{"compound": "orthorhombic Cu3Ge (001) on top of α-BaCu2Se2 (100)", "method": "r2SCAN+rVV10", "shortest nearest-neighbour distance across the interface [Å]": 2.47, "interfacial dipole [eV]": -0.288}
{"compound": "double perovskite InBa2SbO6", "method": "hybrid DFT (HSE06)", "calculated smallest direct gap [eV]": 2.62}
{"compound": "PtSe2 on phosphorene", "method": "r2SCAN+rVV10 with HSE06 band edges", "remark": "this method failed a lab check: barrier for holes", "valence band lineup (bottom layer measured from the top layer) [eV]": 0.415}
{"compound": "spinel ZnCr2O4 (111) on top of hexagonal Ba4Ta2O9 (0001)", "method": "r2SCAN+rVV10", "ideal work of separation [J/m^2]": 1.33, "shortest nearest-neighbour distance across the interface [Å]": 1.95, "interfacial dipole [eV]": 2.90}